Simulation summary

cubic Ca<sub>4</sub>Cd<sub>3</sub>Ag intermetallic [No. 229] | HISS | V/N: 28.4 Å³/atom
trigonal PdCuSn<sub>2</sub> intermetallic [No. 164] | r2SCAN | lattice parameter a: 4.096 Å | c lattice constant: 5.321 Å
trigonal InSbSe<sub>3</sub> [No. 156], sheet, 3L | r2SCAN+D3(BJ) (remark: doubtful) | ionisation energy: 4.48 eV
tetragonal Al<sub>2</sub>GeSe [No. 122], (110) slab, slab thickness = 6.1 Å | LDA (remark: doubtful) | E<sub>vac</sub> − E<sub>F</sub>: 5.12 eV
hexagonal caesium cadmium bromide, neutral Cd vacancy defect (Vac<sub>Cd</sub>), 30-atom host supercell | r2SCAN | mean outward NN displacement Δr around the defect: 0.144 Å | largest atomic shift in the host crystal: 0.246 Å
CrRu3 [P63/mmc], (0001) surface, 6.3 Å film | LDA | net spin moment: 0.14 μB per atom
orthorhombic Ba<sub>2</sub>MgAsSb [No. 36], (100) slab, slab thickness = 4.7 Å | HISS+SOC (remark: doubtful: it includes the strain energy of another functional's geometry) | γ<sub>surf</sub>: 0.52 J m⁻²
hexagonal zirconium cobalt silicide ZrCo<sub>6</sub>Si<sub>6</sub> [No. 191] | PBEsol | V/N: 11.7 Å³/atom
triclinic copper niobium oxide Cu<sub>3</sub>Nb<sub>2</sub>O<sub>8</sub> [No. 2], substitutional Be impurity at the Cu site (Be<sub>Cu</sub>) (site 1 of 2), substituted fraction x = 1/6 | PBEsol (remark: not the ground state; doubtful: the moment doesn't fit the electron count, so bands are partly filled on this k-mesh) | electronic DOS in a window of about ±0.4 eV centered on the Fermi energy: 0.248 states/eV per atom | spin polarization around the Fermi energy: -4.09 % | total magnetic moment per cell: 4.253 μ_B | maximum local spin moment: 0.531 μ_B
monoclinic SrSbO<sub>2</sub>Cl [No. 11], (010) slab, slab thickness = 8.3 Å | HSEsol | computed band gap: 4.17 eV
orthorhombic SnSi<sub>2</sub>Ge<sub>3</sub> [No. 25], neutral antisite Ge on the Sn sublattice (Ge<sub>Sn</sub>) (site 1 of 2), 24-atom host supercell | HSEsol | computed largest E<sub>g</sub> near the Fermi energy: 0.488 eV | computed E<sub>LUMO</sub> − E<sub>HOMO</sub>: 0.488 eV
Pt [I4/mmm], Lu substituting for Pt, 1 in 36 | r2SCAN+SOC | electronic DOS in a window of about ±0.4 eV centered on the Fermi energy: 1.264 states/eV per atom
tetragonal Ir<sub>2</sub>CoZn intermetallic [No. 99] | LDA | net spin moment: 0.16 μB per atom
cubic cesium mercury fluoride Cs<sub>2</sub>HgF<sub>6</sub> [No. 225], (110) slab, slab thickness = 9.6 Å | mBEEF (remark: doubtful: it includes the strain energy of another functional's geometry) | γ<sub>surf</sub>: 0.17 J m⁻²
tetragonal nickel zinc arsenide NiZnAs [No. 129], neutral Ni self-interstitial (Ni<sub>i</sub>), 24-atom host supercell | rev-vdW-DF2 | electronic DOS in a window of about ±0.4 eV centered on the Fermi energy: 0.457 states/eV per atom
trigonal rubidium lithium aluminum hydride Rb<sub>2</sub>LiAlH<sub>6</sub> [No. 164], neutral interstitial O (O<sub>i</sub>), 60-atom host supercell | B3PW91 | computed largest E<sub>g</sub> near the Fermi energy: 4.117 eV | computed E<sub>LUMO</sub> − E<sub>HOMO</sub>: 4.117 eV